- Na2CaP4O12 (space group P4/nbm), gap: HSE06, wavelength: 589, thickness: 500: r²SCAN theoretical Kane energy of the transition across the least direct gap 0.00 eV
- Cs₂RbAg₃P₂ (space group R-3m), (0001) surface: r2SCAN+rVV10 (remark: may be polar) surface energy 0.5 J/m2
- HfNbCu (space group P4/nmm): r²SCAN volume 17 Å³/atom
- NaGaTe₂ (space group I4/mcm): r2SCAN+rVV10 volume 28 Å³/atom
- Rb₂As₃ (space group Fmmm): r2SCAN+rVV10 lowest optical vibration at Γ 19 cm⁻¹, highest vibration at Γ, without the longitudinal shift 288 cm⁻¹
- CsCuO (space group I4/mmm): r²SCAN formation energy -1.1 eV/atom
- Mg₂TaN₃ (space group Cmc2₁): r2SCAN, of the electrons alone, at long wavelengths birefringence 0.083, refractive index 2.211
- tetragonal TlInSe₂ (space group I4/mcm): derived from perturbation theory for the dielectric response (r2SCAN) largest principal refractive index 3.00, mean Born charge of In 2.85 e